Computed values

IrAl [Pm3̄m], vacancy-mediated migration of molybdenum, on Ir's site, paired with a vacancy of Ir / optB86b-vdW on r²SCAN geometries (remark: not checked against measurements; a structure wasn't relaxed in its final electronic state; an upper bound; activation energies built on it missed their lab check) / 3D migration barrier: 4.57 eV / highest saddle-point energy for solute jumps, relative to the most stable solute–vacancy pair: 4.55 eV
cubic In₂O₃, nitrogen–magnesium complex (N_{O}–Mg_{In}), in its lowest form at each charge / HSE06 (remark: the supercell may bias an open shell's anisotropy; not checked against measurements) / formation enthalpy change ΔH_f of the defect (q = +2, E_F = E_VBM) at -1.5% hydrostatic volumetric strain: 71 meV / formation enthalpy change ΔH_f of the defect (q = +2, E_F = E_VBM) at +1.5% hydrostatic volumetric strain: -79 meV / E_f(ε) − E_f(0) for charge state q = +2 with E_F at the VBM, biaxial strain ε = -2% in the (001) plane, most favorable orientation: 27 meV / E_f(ε) − E_f(0) for charge state q = +2 with E_F at the VBM, biaxial strain ε = +2% in the (001) plane, most favorable orientation: -130 meV / change in defect formation energy at -1% strain under uniaxial stress along [110] for charge state +2, most favorable orientation, Fermi level at the VBM: -15 meV / change in defect formation energy at +1% strain under uniaxial stress along [110] for charge state +2, most favorable orientation, Fermi level at the VBM: -29 meV
gaseous Nb(NH2)4, name: tetraamidoniobium / G0W0@ωB97X-D3(BJ)//ωB97X-D3(BJ) (remark: not checked against measurements) / binding energy of occupied level 1 counted down from the HOMO, degenerate levels counted once: 6.2 eV / binding energy of occupied level 2 counted down from the HOMO, degenerate levels counted once: 9.0 eV / binding energy of occupied level 3 counted down from the HOMO, degenerate levels counted once: 9.4 eV / binding energy of occupied level 4 counted down from the HOMO, degenerate levels counted once: 10.3 eV / binding energy of occupied level 5 counted down from the HOMO, degenerate levels counted once: 12.5 eV / binding energy of occupied level 6 counted down from the HOMO, degenerate levels counted once: 12.9 eV
antipolar orthorhombic (Pbca) ZrO₂ co-doped with 9.38 cat.% La and 9.38 cat.% V, stress-free, one quasi-random Zr26La3V3O64 cell / r2SCAN (remark: not checked against measurements) / shortest pseudocubic lattice parameter: 5.087 angstrom / intermediate edge length of the pseudocubic cell: 5.141 angstrom / largest pseudocubic lattice parameter: 5.316 angstrom
wurtzite GaN with Sr on 12.5% of the cation sites and Zr on 12.5% of the cation sites, stress-free, one quasi-random Ga36Sr6Zr6N48 cell, uniform polarization reversal through the layered hexagonal structure / r2SCAN (remark: not checked against measurements) / polarization reversal barrier: 333.1 meV per formula unit / ΔE between final and initial polarization states, E_final − E_initial, with dopants kept on their original sites: -4.2 meV per formula unit / spontaneous polarization P_s (half the switched charge along c): 117.4 μC/cm2
Mo(110)-(2×1) with 0.5 ML of O in threefold hollow sites, N atom (bonded to 2 C and Si) of intact adsorbed SiH3(NMe2), coverage 0.89 per nm² / r²SCAN on r²SCAN+rVV10 geometries (remark: at best metastable, as a reacted form is lower) / Q_Bader of N (ground state): -1.57 e / Q_Bader of N (final state, incl. core-hole charge): -1.34 e / adsorbate's uptake of Bader electrons in response to core ionisation (overstates the charge transfer): 0.38
first transition state in the aqueous cleavage of the Si-H bond of Si(SiH3)3-H (a cluster model of silicon) by HF, 2 further explicit waters, etchant at 1 mol/L, associative path; at this point: Si-F forms and 2 H transfers / ωB97M-V/SMD//B3LYP-D4 / Si–H(leaving group) Wiberg bond index: 0.87 / IAO-derived charge of the silicon center: 0.42 e / IAO partial charge of the leaving hydrogen atom: -0.17 e / Wiberg bond order of the Si–F bond being formed: 0.33
Nb on W's site in amorphous W64B20N16, mean over sites / RPBE on r²SCAN geometries (remark: not checked against measurements; a learned potential made the glass) / ΔE_sub, reference: bulk Nb, bulk W: -0.51 eV
ZnO(101̄0) (wurtzite, P6_3mc, bare surface), ligand transfer O* + SiF4 → O-SiF3* + F*, which hands F to a top Zn atom (originally bonded to 3 O), 1.34 nm² cell / RPBE//r²SCAN+rVV10 (remark: not checked against measurements; a higher saddle may lie on the way; the saddle covers only a later part of the step; the saddle covers only part of the step) / E_a,rev: 0.08 eV
La,P-codoped polar orthorhombic HfO₂ (Pca2₁) with 3.12% La and 3.12% P on the cation sites, stress-free, one quasi-random Hf30LaPO64 cell / LDA / orientationally averaged static dielectric constant, clamped cell: 22.3 / clamped static relative permittivity along a (long axis): 19.5 / strain-clamped static dielectric constant ε_bb: 24.5 / static dielectric constant parallel to the polarization axis c at constant strain: 22.8
pristine W(110), O atom (bonded to S) of intact adsorbed MeSO3H, coverage 0.88 per nm² / RPBE ΔSCF on r²SCAN+rVV10 geometries (remark: its lab check passed, but had no case like this; at best metastable, as a reacted form is lower; a charge-transfer final state, so the main line may lie higher) / BE(O 1s) relative to the Fermi edge with single-line experimental calibration: 532.51 eV
amorphous In-Ga-O with In:Ga = 1:2, In atom (bonded to 5 O at 2.09 to 2.18 Å), defect-free, quenched sample 5 / LAK on r²SCAN geometries (remark: such values missed their lab check, which had only other elements; a learned potential made the glass) / QCC C_Q for In-115: 175 MHz